{"formula": "BaCaW2O8", "sg": "I-4", "case": "at 10 gigapascals", "xc": "PBE0@PBE", "calculated smallest valence-to-conduction band gap at the same k-point [eV]": 6.805}
{"formula": "HfPtS4", "case": "sheet, +0.5% biaxial strain in its plane", "xc": "rSCAN", "E_vac − E_VBM [eV]": 6.55}
{"formula": "NiO", "case": "2D sheet", "xc": "PBEsol", "N(E) within ~0.4 eV of EF [states/eV per atom]": 0.897, "spin polarization P close to the Fermi level [%]": -39.48, "average in-plane Young's modulus of the sheet [N/m]": 104.3, "maximum site-projected spin moment [Bohr magnetons]": 0.818}
{"formula": "SnSiO4", "sg": "F-43m", "xc": "PBE", "remark": "doubtful", "harmonic mean of the directional hole effective masses [m_e]": 2.553}
{"formula": "InGaO3", "sg": "Cm", "case": "+2.4% (001) biaxial strain", "xc": "PBEsol", "remark": "doubtful", "harmonic mean of the directional hole effective masses [m_e]": 0.714}
{"formula": "ReTe2", "sg": "Pa-3", "xc": "PBE", "volume [Å³/atom]": 23.9}
{"formula": "HfPtSe4", "sg": "P2/m", "xc": "r2SCAN+rVV10", "calculated smallest valence-to-conduction band gap at the same k-point [eV]": 0.682}
{"formula": "La2PdCuSi4", "sg": "Amm2", "xc": "PBEsol", "N(E) within ~0.2 eV of EF [states/eV per atom]": 0.445}